First-principles data

Co3Mn4Ni (Im-3m) by PBEsol => energy of mixing from NiMn and CoMn in the Pm-3m structure 9.471 meV/atom, Poisson's ratio (Hill average) 0.274, longitudinal speed of sound in a polycrystal 6.407 km/s, transverse speed of sound in a polycrystal 3.573 km/s, elastic Debye temperature 527.7 K